Computed values

The P_Si–F_O center in zircon-type HfSiO₄ (charge 0) was studied in r2SCAN (remark: such values missed their lab check), where its mean O 1s BE shift vs. defect-free bulk in the initial-state approximation (2 atoms 3.8 Å from the defect centre, lower-valued of 2 groups at this distance) equals -0.25 eV, its O 1s BE(defective) − BE(pristine), initial state only, single atom, higher-valued of 2 kinds of site at 3.8 Å from the defect centre equals -0.03 eV, its O 1s binding energy shift from the defect-free crystal in the initial-state approximation, for one atom 5.3 Å from the defect centre (lower value of 2 site types at this distance) equals -0.51 eV and its O 1s BE(defective) − BE(pristine), initial state only, single atom, higher-valued of 2 kinds of site at 5.3 Å from the defect centre equals 0.19 eV.